crystal; space group; case; method; remark; result
AlAs; F-43m, #216; one-dimensional strain normal to (111), laterally clamped; r2SCAN meta-GGA; -; "elastic strain energy per atom under a tensile strain of 1.2% 1.6 meV/atom; elastic strain energy per atom under a tensile strain of 3% 9.6 meV/atom; elastic strain energy per atom under a tensile strain of 6% 36.6 meV/atom; elastic strain energy per atom under a tensile strain of 9% 78.3 meV/atom; elastic strain energy per atom under a tensile strain of 12% 131.2 meV/atom; elastic strain energy per atom under a tensile strain of 15% 191.3 meV/atom"
Ru; P63/mmc, #194; periodically ordered alloy containing 1 Ni_Ru per 16 Ru lattice sites, charge-neutral Ru15Ni cell with P-6m2 symmetry, under [0001] uniaxial tensile stress, remaining stresses zero; r2SCAN meta-GGA; run without spin, though a magnetic state lies lower at the highest stress; "elastic strain energy per atom under a tensile strain of 1% 2.2 meV/atom; elastic strain energy per atom under a tensile strain of 2.5% 13.6 meV/atom; elastic strain energy per atom under a tensile strain of 5% 51.9 meV/atom; elastic strain energy per atom under a tensile strain of 7.5% 110.6 meV/atom; elastic strain energy per atom under a tensile strain of 8.8% 145.7 meV/atom; elastic strain energy per atom under a tensile strain of 10% 182.8 meV/atom"
SiO2; P41212, #92; α-cristobalite, shear on (001) along [010], other stresses relaxed; r2SCAN meta-GGA; -; "deformation energy (6.1% strain in shear) 12.3 meV/atom; deformation energy (6.6% strain in shear) 14.0 meV/atom"
Cu; Fm-3m, #225; periodically ordered alloy containing 1 Cr_Cu per 16 Cu lattice sites, Cu15Cr, no net charge, symmetry Im-3m, stretched along [110], other stresses zero; r2SCAN meta-GGA; -; "elastic strain energy per atom under a tensile strain of 8.8% 23.0 meV/atom; elastic strain energy per atom under a tensile strain of 10% 26.9 meV/atom"
W; Im-3m; ordered alloy with Pt on 1 of 16 W sites, neutral W15Pt cell of symmetry Pm-3m, in tension along [100], other stresses relaxed; r2SCAN meta-GGA; -; "elastic strain energy per atom under a tensile strain of 1% 1.7 meV/atom; elastic strain energy per atom under a tensile strain of 2.5% 10.4 meV/atom; elastic strain energy per atom under a tensile strain of 5% 38.6 meV/atom; elastic strain energy per atom under a tensile strain of 7.5% 79.2 meV/atom; elastic strain energy per atom under a tensile strain of 10% 127.8 meV/atom; elastic strain energy per atom under a tensile strain of 12.5% 179.5 meV/atom"